{"formula": "Ni2TaAl", "sg": "Fm-3m", "xc": "r²SCAN", "per-atom electron population of the occupied Ni(3d) states": 8.8, "barycentre of the filled part of the Ni 3d band referenced to the Fermi energy [eV]": -2.44, "per-atom electron population of the occupied Ta(5d) states": 4.1, "barycentre of the filled part of the Ta 5d band referenced to the Fermi energy [eV]": -3.29, "per-atom electron population of the occupied Al(3p) states": 2.6, "barycentre of the filled part of the Al 3p band referenced to the Fermi energy [eV]": -3.87}
{"formula": "cubic RaCl2", "sg": "Fm-3m", "xc": "r2SCAN+rVV10", "Ra–Cl nearest-neighbor distance [Å]": 3.24}
{"formula": "K4EuP2S8", "sg": "Ibam", "xc": "r2SCAN+rVV10", "per-atom electron population of the occupied K(3p) states": 6.0, "K 3p-band center vs. VBM (occupied states) [eV]": -15.48, "per-atom electron population of the occupied Eu(5d) states": 1.3, "per-atom electron population of the occupied Eu(4f) states": 7.0, "Eu 4f-band center vs. VBM (occupied states) [eV]": -0.09, "per-atom electron population of the occupied P(3p) states": 2.8}
{"formula": "orthorhombic TmFe6Ga6", "sg": "Immm", "xc": "r²SCAN", "elastic constant C11 [GPa]": 246, "elastic constant C12 [GPa]": 60.9, "elastic constant C13 [GPa]": 88.0, "elastic constant C22 [GPa]": 270, "elastic constant C23 [GPa]": 50.4, "elastic constant C33 [GPa]": 256}